β-Ga2O3 (C2/m), interstitial N, net spin 1 μB at charge 0 and 0 μB at charge -1, in a metastable form at charge 0 by HISS (remark: the carrier changes its orbital on the way; the host also self-traps holes; from an extrapolated curve; such barriers missed their lab check, and real ones can be far lower) => Eb,p (classical, CC diagram, q = -1 before capture) 0.47 eV
outward diffusion of O at the Pt(111) surface, 2.1 O atoms/nm², from its most stable site up to 2.15 Å deep to that on the surface by BEEF-vdW + harmonic transition-state theory on rescaled rev-vdW-DF2 geometries and vibrations => log10 k (k in s⁻¹) at 200 °C 6.3, log10 k (k in s⁻¹) at 300 °C 7.5, log10 k (k in s⁻¹) at 400 °C 8.4
3C-SiC (F-43m), Sr on C's site, charge +4, no free-carrier scattering, 1e20 defects/cm³ by HSE06 (partly with r²SCAN force constants) + T-matrix and Boltzmann transport (remark: the same calculation in r2SCAN missed its lab check on dopants that give free carriers; the defect's scattering is probably a little low; from a small supercell, whose images affect the defect strongly; rough, as an atom is too loosely held to be harmonic) => mean defect-induced phonon scattering rate at 2 THz 3.0 ns⁻¹, mean defect-induced phonon scattering rate at 3 THz 4.9 ns⁻¹, mean defect-induced phonon scattering rate at 4 THz 12 ns⁻¹, mean defect-induced phonon scattering rate at 6 THz 53 ns⁻¹, mean defect-induced phonon scattering rate at 8 THz 200 ns⁻¹, mean defect-induced phonon scattering rate at 12 THz 210 ns⁻¹
intermediate in the aqueous cleavage of the Si-Cl bond of Si(OSiH3)2(OH)-Cl (a cluster model of SiO2 with leftover Cl) by water, 3 further explicit waters, in pure water, associative path; at this point: adduct by B3LYP-D4/C-PCM => silicon–chlorine separation along the bond to the leaving group 2.399 Å
aqueous Si(OH)F2-CH2SiH3 + HF2⁻ reaction (Si-C bond broken, SiC or SiCO cluster model), 3 additional explicit H₂O, etchant at 1 mol L⁻¹, associative reaction path by LC-ωPBE-D3(BJ)/SMD//B3LYP-D4 (remark: this method missed its lab check) => Gibbs free energy of the reactant complex relative to the separated reactants at 25 °C 16.4 kJ/mol, Gibbs energy of the first transition state relative to the separated reactants (Si-F forms and Si-O forms, 25 °C) 89.3 kJ/mol, relative free energy ΔG of the adduct IM1 at 25 °C (separated reactants taken as zero) 49.1 kJ/mol, relative Gibbs energy of TS2 (Si-O cleavage and H transfer, 25 °C, separated reactants = 0) 88.6 kJ/mol, G(INT2, adduct) − G(separated reactants) at 25 °C 25.4 kJ/mol, Gibbs free energy of TS3 (Si-F bond formation) relative to the separated reactants at 25 °C 69.2 kJ/mol
one N2 molecule on free-standing graphene with a divacancy whose 4 rim atoms are replaced by O by r²SCAN+rVV10 (remark: r2SCAN+rVV10 missed its lab check on the few such cases measured) => energy of the penetration transition state with respect to the free gas 4.64 eV, E_ads (physisorption, negative = bound) -0.148 eV, through-plane migration barrier (physisorbed state → TS) 4.79 eV
decomposition of surface-bound CO to surface-bound carbon and oxygen atoms on aluminum/cobalt-terminated CoAl(110) by harmonic transition-state theory on rev-vdW-DF2 (remark: this method missed its lab check on barriers) => log10 kf(200 °C) in s⁻¹ -8.1, log10 kf(300 °C) in s⁻¹ -4.6, log10 kf(400 °C) in s⁻¹ -2.2, log10(k_rev/s⁻¹) at 300 °C, per site at unit coverages -0.1, log10 γ at 300 °C, γ = reaction probability per gas-surface collision -0.9
B2 ScAl (Pm-3m) by RPBE + Boltzmann transport (remark: the same calculation in r2SCAN missed its lab check) => ρph(295 K) 16.8 μΩ·cm, ρph(373 K) 21.9 μΩ·cm, ρph(673 K) 41.7 μΩ·cm
bare C54-TiSi2(001), intact adsorbed SiF4, coverage 0.64 per nm² by r²SCAN on r²SCAN+rVV10 geometries (remark: the thin slab distorts; the surface is metastable, as it has a lower form; a bond of the surface opens) => surface work function in the presence of the adsorbate 4.40 eV
SiH3SiHSiH3 on a NiSi(010) surface terminated by both Ni and Si atoms (indexed with b < a < c) by rev-vdW-DF2 (remark: this method missed its lab check; the surface itself rearranges; a bond is so stretched that an adsorbate may be little more than its pieces; some starts fell apart, so it may be short-lived) => formation energy w.r.t. SiH4(g) + H2(g) -1.92 eV
a-HfO2 (6.7 OH/nm²), HfCl4 adsorbed on a full inhibitor layer of pyrrole (bound by pyrrole + OH* → C4H4N* + H2O; 3.3 per nm²), slab cell with a surface area of 1.19 nm² by r²SCAN+rVV10 (remark: one patch of a glass that a learned potential made) => d(Cl_ads–H_surf), shortest 2.40 Å, smallest separation between an Hf atom of the molecule and an C atom of an inhibitor 2.66 Å, height of the precursor Hf atom above the topmost heavy atom of the undisturbed layer 0.2 Å, net Bader charge of the adsorbed molecule -0.11 e
InGaZnO4 (amorphous, low density, 4.75 g/cm³), O atom (bonded to 1 Ga and 2 Zn; 2.78 Å from the defect) at an O vacancy (charge 0; the missing O was bonded to 1 In and 3 Zn; nearest metals Zn at 1.6 Å, In at 1.6 Å, Zn at 2.3 Å, Zn at 3.0 Å and Zn at 3.1 Å) by r²SCAN (remark: such values missed their lab check; a learned potential made the glass; includes a lasting rearrangement of the glass) => nuclear quadrupole coupling constant C_Q of ¹⁷O 5.65 MHz, quadrupolar asymmetry parameter ηQ 0.41
a-SiO2 (4.1 OH/nm²), (1-ethyl-1,4-cyclohexadiene)(ethylbenzene)ruthenium adsorbed on a full inhibitor layer of bis(dimethylamino)dimethylsilane (bound by SiMe2(NMe2)2 + H* → SiC4H12N* + C2H7N; 2.1 per nm²), less one molecule per cell,, 1.45 nm² surface unit cell, gas-phase pressure of 10 Pa by transition-state theory on rev-vdW-DF2//r²SCAN+rVV10 (remark: not checked against measurements; one patch of a glass that a learned potential made; the reference layer relaxed to a lower form; the slab has a lower form; with estimated vibrations) => common logarithm of the fraction of sites occupied by the intact molecule at equilibrium at 250 °C, disregarding reactions -6.8
the reaction AlCpI* → AlI* + (Cp)* on Al/Ni-terminated NiAl(110) by harmonic transition-state theory on rev-vdW-DF2 (remark: this method missed its lab check on barriers; the saddle has no imaginary mode on a rigid slab) => log10 kf(200 °C) in s⁻¹ 5.2, log10 kf(300 °C) in s⁻¹ 6.3, log10 kf(400 °C) in s⁻¹ 7.1, log10(k_rev/s⁻¹) at 300 °C, per site at unit coverages 8.7
c-Si, C at a substitutional site next to the C interstitial (C_{Si}–C_{i}), charge 0, spin 1, about D2d symmetry, nucleus: Si with 4 Si at 2.35 Å, 3.43 Å from the atom with the most spin, mean of 8 alike by HSE06 => atomic spin population (Voronoi partitioning) 0.038 electrons, s-orbital spin population in the atom's PAW sphere 0.004 electrons, PAW-sphere p spin population of the atom 0.013 electrons, integrated d spin density inside the atomic PAW sphere 0.001 electrons
bare Cu(111), reaction benzotriazole → C6H5N3* (with its ring open), 0.88 nm² cell by r²SCAN+rVV10 (remark: not checked against measurements) => reaction energy before product desorption, relative to the separated reactants -0.84 eV